{"compound": "Ti₆CN₃", "space_group": "P2₁/m, no. 11", "method": "PBEsol", "density of states within about 0.4 eV of the Fermi energy [states/eV per atom]": 0.472, "Hill shear modulus [GPa]": 121.9, "Hill-averaged Young's modulus [GPa]": 309.0, "Poisson's ratio (Voigt–Reuss–Hill average)": 0.267, "longitudinal sound speed in the polycrystalline material [km/s]": 8.586, "shear sound speed (polycrystalline) [km/s]": 4.838}
{"compound": "Sn₆SiO₈", "space_group": "I4̄m2, no. 119", "system": "point defect Na_Sn, sublattice concentration 1/12", "method": "r2SCAN", "substitutional energy [eV]": -0.47}
{"compound": "Ca₂LaAu₂(100) surface", "space_group": "P4/mbm, no. 127", "system": "11.8 Å thick film", "method": "r2SCAN", "mean distance to the closest neighbouring atom [angstrom]": 2.974, "slab thickness d between the centres of the outermost atoms [angstrom]": 10.44, "minimum distance between any two atoms [angstrom]": 2.816}
{"compound": "Sn₄Ge₄Se₃STe₄", "space_group": "Cm, no. 8", "method": "r2SCAN+rVV10", "volume [Å^3/atom]": 27.5}
{"compound": "Sr₃Lu₄O₉", "space_group": "R3, no. 146", "method": "r2SCAN", "hole eff. mass (directional harmonic avg.) [m_e]": 1.292}
{"compound": "InGa3Al4As8", "space_group": "Pm", "system": "neutral As-on-Ga antisite (site 1 of 3), 32-atom cell", "method": "TASK", "calculated widest band gap in the vicinity of the Fermi level [eV]": 0.291, "calculated highest occupied to lowest unoccupied eigenvalue gap [eV]": 0.291}
{"compound": "Ga3Al5As7Sb", "space_group": "Cm", "system": "neutral Al-on-As antisite (site 6 of 7), 32-atom cell", "method": "PBEsol", "remark": "doubtful: the moment doesn't fit the electron count, so bands are partly filled on this k-mesh", "total spin magnetic moment of the cell [μB]": 0.766, "largest on-site spin moment [μB]": 0.116}
{"compound": "Ag3Cu2", "space_group": "P4mm", "system": "(110) surface, 8.1 Å film", "method": "r2SCAN+D3(BJ)+SOC", "remark": "doubtful", "density of states within about 0.2 eV of the Fermi energy [states/eV per atom]": 0.322}